When polar orthorhombic (Pca21) Hf0.5Zr0.5O2 with Ho on 12.5% of the cation sites and compensating vacancies on 3.12% of the O sites (stress-free, one quasi-random Hf14Zr14Ho4O62 cell, single domain, axis 1 the long one and 3 along the polarization as counted from fluorite) is calculated with HSE06 (remark: not checked against measurements), the piezoelectric stress coefficient e31 is -0.22 C/m2, the piezoelectric stress coefficient e32 is -1.00 C/m2, the piezoelectric stress coefficient e15 is 0.16 C/m2 and the piezoelectric stress coefficient e24 is 0.65 C/m2.